{"compound": "fluorinated (001) surface of monoclinic HfO2 with a bridging F coverage of 7.6 nm⁻²", "system": "surface Hf atom (bonded to 4 O and 2 F, and to N of the adsorbate; 0.9 Å below the adsorbate-free surface's top heavy atom; one of 2 alike) beside intact adsorbed HfCp(NMe2)3, adsorbed at a surface density of 0.95 × 10¹⁴ per cm²", "method": "r²SCAN on r²SCAN+rVV10 geometries", "remark": "one of several forms of this termination; the surface is metastable, as it has a lower form", "Bader effective charge of hafnium in the ground state [e]": 2.65, "Bader atomic charge q(Hf) in the core-hole final state, hole charge counted [e]": 2.78, "initial-state Hf 4f7/2 CLS range over like atoms (max − min) [eV]": 0.16}